- Al3AsSb2(100) (I-4m2, No. 119), 4.3 Å film: PBEsol E_surf 0.6 J/m²
- barium titanium sulfide BaTiS4 (C2/c, No. 15), (110)-oriented surface, 12.7 Å film: HSE12 (remark: doubtful: it includes the strain energy of another functional's geometry) E_surf 0.3 J/m²
- zircon-type scandium arsenate(110) (I41/amd, No. 141), 9.5 Å film: WC (remark: doubtful: it includes the strain energy of another functional's geometry) E_surf 0.8 J/m²
- ordered Ga0.6Al0.4Sb(100) (C2, No. 5), 9.7 Å film: SOGGA (remark: doubtful: it includes the strain energy of another functional's geometry) E_surf 0.7 J/m²
- ordered PbSe0.5Te0.5(001) (P4/nmm, No. 129), 12.6 Å film: HSE12 (remark: doubtful: it includes the strain energy of another functional's geometry) E_surf 0.1 J/m²
- Sr4Mg5La (P4/mmm), (110) surface, 11.5 Å film: r²SCAN+SOC (remark: doubtful: it includes the strain energy of another functional's geometry) E_surf 0.6 J/m²
- zirconium iron silicide Zr2Fe3Si (P63/mmc, No. 194), (10-10)-oriented surface, 4.3 Å film: MACE-MPA-0 (machine-learned potential) E_surf 2.1 J/m²
- SrMoO4 (strontium molybdate) (Cmcm, No. 63), (100)-oriented surface, 3.8 Å film: HSE12 (remark: doubtful: it includes the strain energy of another functional's geometry) E_surf 0.3 J/m²
- ordered Mg0.25Cd0.5Zn0.25O(010) (C2/m, No. 12), 4.7 Å film: r2SCAN E_surf 1.7 J/m²
- barium strontium sulfide Ba2SrS3 (Immm, No. 71), (001)-oriented surface, 13.2 Å film: LDA (remark: doubtful: it includes the strain energy of another functional's geometry) E_surf 0.8 J/m²
- magnesium cadmium zinc sulfide MgCdZnS3 (P63mc, No. 186), (10-10)-oriented surface, 3.4 Å film: PET-OMAD-S (machine-learned potential) E_surf 0.6 J/m²
- SrCl4 (P-1), (100) surface, 15.3 Å film: r2SCAN E_surf 0.2 J/m²
- Ca-Sn-Bi compound CaSn2Bi2 (Cmcm, No. 63), (001)-oriented surface, 6.9 Å film: r2SCAN (remark: doubtful: it includes the strain energy of another functional's geometry) E_surf 0.5 J/m²
- L21 TaNi2Al(110), 6.3 Å film: r²SCAN+rVV10 E_surf 2.5 J/m²
- HgZn3S4 (P3m1), (11-20) surface, 7.7 Å film: PBEsol E_surf 0.4 J/m²
- Hf2N (dihafnium nitride) (P-3m1, No. 164), (10-10)-oriented surface, 16.7 Å film: rev-vdW-DF2 (remark: doubtful: it includes the strain energy of another functional's geometry) E_surf 2.8 J/m²